First-principles data

Measurements on O (R-3m) find a = 3.307, c = 11.256 Å (β). According to rVV10, β-oxygen (O) (remark: doubtful) has an average distance from each atom to its closest neighbor of 1.229 angstrom, a unit-cell edge length a of 3.332 angstrom and a c-axis lattice parameter of 11.03 angstrom. According to DFT (r2SCAN), Cu3I2ClBr6 (space group C2/m) (on the lattice of Ag3I2ClBr6) has an average distance from each atom to its closest neighbor of 2.614 angstrom and an average distance from the Cu site to its 6 nearest neighbors of 2.807 angstrom. At the DFT (r2SCAN) level, Ca2Ni3As (space group R-3m) (+3.6% shear strain between [0001] and [11-20]) shows an average distance from each atom to its closest neighbor of 2.660 angstrom, a shortest As–neighbor distance in the first coordination shell of 2.494 angstrom and a longest As–X distance (X = first-shell neighbor) of 2.569 angstrom. At the DFT (r2SCAN) level, CoTa (space group Pmma) (on the lattice of TaIr) shows an average distance from each atom to its closest neighbor of 2.634 angstrom and an average distance from the Co site to its 12 nearest neighbors of 2.810 angstrom. According to DFT (r2SCAN), W2Zr2N3 (space group C2/m) (+1.6% uniaxial strain along [100], other dimensions held) has an average distance from each atom to its closest neighbor of 2.182 angstrom, a shortest W–neighbor distance in the first coordination shell of 2.130 angstrom and a longest W–X distance (X = first-shell neighbor) of 2.173 angstrom. At the r2SCAN+D3(BJ) level, C2H5F6N2Bi (space group P21/c) (on the lattice of C2H5F6N2Sb) shows an average distance from each atom to its closest neighbor of 1.472 angstrom and an average distance from the Bi site to its 6 nearest neighbors of 2.002 angstrom. At the DFT (r2SCAN) level, Cr5Ir (space group P4/mmm) (on the lattice of Co5Ir) shows an average distance from each atom to its closest neighbor of 2.471 angstrom and an average distance from the Cr site to its 12 nearest neighbors of 2.528 angstrom. At the DFT (PBEsol) level, Co2Pd3Fe (space group Pmm2) (-1.5% uniaxial strain along [001], other dimensions held) shows an average distance from each atom to its closest neighbor of 2.523 angstrom, a shortest Co–neighbor distance in the first coordination shell of 2.483 angstrom and a longest Co–X distance (X = first-shell neighbor) of 2.834 angstrom. According to DFT (PBEsol), CuPt4CoRu2 (space group P4/mmm) (-1.5% biaxial strain in the (001) plane, other dimensions held) has an average distance from each atom to its closest neighbor of 2.639 angstrom, a shortest Co–neighbor distance in the first coordination shell of 2.639 angstrom and a longest Co–X distance (X = first-shell neighbor) of 2.655 angstrom. At the DFT (r2SCAN) level, a freestanding sheet of Sn2GeSe6 (+1% biaxial strain in its plane) shows an average distance from each atom to its closest neighbor of 2.645 angstrom, a geometric thickness (center to center of the outermost atoms) of 3.170 angstrom, a shortest Sn–neighbor distance in the first coordination shell of 2.703 angstrom and a longest Sn–X distance (X = first-shell neighbor) of 2.740 angstrom. At the DFT (PBEsol) level, Al4Ru2Ni4Co (space group P3m1) (+1.5% shear strain between [11-20] and [1-100]) shows an average distance from each atom to its closest neighbor of 2.405 angstrom, a shortest Ni–neighbor distance in the first coordination shell of 2.418 angstrom and a longest Ni–X distance (X = first-shell neighbor) of 2.902 angstrom. According to DFT (PBEsol), Ni3Pd2Co2 (space group Cm) (+1.5% shear strain between [010] and [100]) has an average distance from each atom to its closest neighbor of 2.500 angstrom, a shortest Co–neighbor distance in the first coordination shell of 2.473 angstrom and a longest Co–X distance (X = first-shell neighbor) of 2.635 angstrom.